Computed values

Task: estimate the HSE06 ΔSCF on r2SCAN+rVV10 geometries result for a surface Ge atom (bonded to 3 Ge, and to F of the adsorbate; 0.5 Å below the adsorbate-free surface's top heavy atom; one of 2 alike) beside reacted F2 (split into 2 × F (on Ge)) on bare Ge(100) p(2×2) surface with tilted dimers (surface coverage 0.78 nm⁻²) (remark: a 3p hole stands in for the 3d one; other products may be lower).
Answer: core-level Ge 3d5/2 binding energy (from the vacuum level of the adsorbate-free surface, calibrated to one measured line) 34.38 eV and core-level Ge 3d5/2 binding-energy shift (relative to the substrate's own line) 0.56 eV